Computed values

Ni5SbSe2 [I4/mmm] by r²SCAN+rVV10 => Fermi-level DOS including spin-orbit effects 0.66 per eV per atom
Li2CaPuCl8 [P-1, No. 2] by r²SCAN+U => magnetic moment at the Pu site 3.86 μB
Cu3SbSe4 [Pmn21] by r2SCAN => electronic DOS at the Fermi energy 0.25 per eV per atom
γ-Cu3SbS3 by HSE06 => theoretical band gap Eg 1.99 eV [lab value: Cu3SbS3 (phase not stated): band gap = 1.83 eV (approximate value)]